First-principles data

Formula, Space group, System, Method, Remark, Result
Cs2I6Sn double perovskite, -, "neutral interstitial Sn, 36-atom simulation cell, with respect to the elemental phases", DFT (PBEsol), doubtful: it includes the strain energy of another functional's geometry, formation energy -0.93 eV
orthorhombic LiN3Na2O6, #44, "(010) surface, 15.4 Å thick layer", DFT (PBEsol), -, theoretical smallest direct gap 2.277 eV
SnSiO4, Cmmm, "neutral Si vacancy, under +1.5% of biaxial strain in the (010) plane ({110} on the underlying tetragonal axes), 24-atom cell", mBJ, -, theoretical widest gap near the Fermi level 1.897 eV; theoretical gap between filled and empty levels 0.000 eV
tetragonal Ag6MgZn, #123, "neutral Ag vacancy defect (next to 8 Ag and 4 Zn), supercell size: 32 atoms", r2SCAN meta-GGA, -, mean outward shift of the defect site's first shell of neighbours -0.057 Å; largest shift of a host atom 0.074 Å